Calculated properties

monoclinic InSc5N6 (No. 12); DFT-PBE; formation energy -1.53 eV per atom
WC-type NbN (No. 187), (11-20) surface plane, film thickness 11.8 Å; DFT-PBEsol; work function 4.13 eV; vs experiment: NbN (phase not stated): work function = 3.92 eV
monoclinic Li4SiGeO6 (No. 8); PW91; hole mass (harmonic mean over directions) 2.696 m_e; energy of mixing from Li2GeO3 and Li2SiO3 in the Cmc21 structure 3.818 meV/atom
RbKAl2F8 (Cmmm), neutral F vacancy (site 3 of 3), 24-atom cell; DFT-PBEsol; mean outward shift of the defect site's first shell of neighbours -0.019 Å; largest shift of a host atom 0.106 Å